Calculated properties

When an F atom (in F3S, which has no bond to the surface; bonded to S; one of 3 alike) of reacted SF4 (split into F3S (with no bond to the surface) and F (on Hf)) on fluorinated monoclinic HfO2(-111), with 18.3 F per nm² (coverage 0.76 per nm²) is calculated with HSE06 ΔSCF on r2SCAN+rVV10 geometries (remark: not checked against measurements; the surface is metastable, as it has a lower form; other products may be lower), the F 1s binding energy shift with respect to the mean F bonded to S in the free SF4 molecule (4 atoms) is 2.11 eV.
We ran PBEsol ΔSCF on r2SCAN+rVV10 geometries on an F atom (in F5W; bonded to W; accepting 2 H bonds from O; one of 4 alike) of the adsorbed product of the step O-H* + WF6 → O-WF5* + HF on a-Al2O3 with OH coverage of 7.2 nm⁻² (coverage 0.90 per nm²) (remark: not checked against measurements; one small patch, and a learned potential made the glass; the surface is metastable, as it has a lower form; the product may have lower forms) and found that its F 1s binding energy shift relative to F bonded to W in gas-phase WF6 is -2.43 eV.
We ran r2SCAN ΔSCF on r2SCAN+rVV10 geometries on an F atom (in F4W; bonded to W; one of 2 alike) of the adsorbed product of the step WF5* → WF4* + F* (earlier: WF6 dissociates at its bond to F) on bare (-111) surface of monoclinic ZrO2 (coverage 0.75 per nm²) (remark: not checked against measurements; the product may have lower forms) and found that its F 1s binding energy shift relative to F bonded to W in gas-phase WF6 is -2.76 eV, its F 1s BE shift, initial-state part (reference: F bonded to W in gas-phase WF6) is -1.53 eV and its final-state contribution to the F 1s core-level shift relative to F bonded to W in gas-phase WF6 is -1.23 eV.
When an F atom (in F5W; bonded to W; one of 5 alike) of reacted WF6 (split into F5W (on N) and F (on Si)) on amorphous Si3N4 terminated with 4.3 F and 4.3 NH per nm² (coverage 0.86 per nm²) is calculated with HSE06 ΔSCF on r2SCAN+rVV10 geometries (remark: not checked against measurements; one small patch, and a learned potential made the glass; the surface is metastable, as it has a lower form; other products may be lower; less sure, as electrons probably drifted into a level that the hole pulls down), the F 1s binding energy shift relative to F bonded to W in gas-phase WF6 is -2.70 eV.
We ran HSE06 ΔSCF on r2SCAN+rVV10 geometries on an F atom (bonded to 2 In of the surface) of reacted XeF2 (split into FXe (on O) and F (on In)) on C-type (bixbyite) In2O3(111) without adsorbates (coverage 0.56 per nm²) (remark: not checked against measurements; other products may be lower) and found that its F 1s binding energy shift relative to F bonded to Xe in gas-phase XeF2 is -2.69 eV.
We ran PBEsol ΔSCF on r2SCAN+rVV10 geometries on an F atom (bonded to Ti of the surface; F-surface Ti 1.95 Å) of reacted NF3 (split into NO (with O from the slab, with no bond to the surface) and 3 × F (on Ti)) on pristine anatase TiO2(101) (coverage 0.86 per nm²) (remark: not checked against measurements; other products may be lower; less sure, as electrons probably drifted into a level that the hole pulls down) and found that its F 1s binding energy shift relative to F bonded to N in gas-phase NF3 is -4.97 eV.
When an F atom (bonded to Pt of the surface; one of 2 alike) of reacted F2 (split into 2 × F (on Pt)) on clean Pt(111) (coverage 0.94 per nm²) is calculated with r2SCAN ΔSCF on r2SCAN+rVV10 geometries (remark: not checked against measurements; other products may be lower), the F 1s XPS BE shift (ref. F bonded to F in F2 gas, adsorbate-free surface WF added) is -9.70 eV, the initial-state contribution to the F 1s core-level shift relative to F bonded to F in gas-phase F2 (work function of the adsorbate-free surface added) is -4.37 eV and the final-state term of the F 1s CLS (ref. F bound to F in gas-phase F2, adsorbate-free surface WF added) is -5.33 eV.